compound, system, method, effective CN of Gd, "d_mean(Gd), bond length [Å]", effective CN of Hf, "d_mean(Hf), bond length [Å]", effective CN of O, "d_mean(O), bond length [Å]"
HfO2 (polar orthorhombic Pca2₁) doped with Gd on 6.25% of the cation sublattice and charge-balanced by vacancies on 1.56% of O sites, "clamped to the polar phase's (111) plane at +3% biaxial strain, in its own lowest orientation, one quasi-random Hf30Gd2O63 cell", r2SCAN+rVV10, 6.5, 2.317, 6.4, 2.136, 3.3, 2.144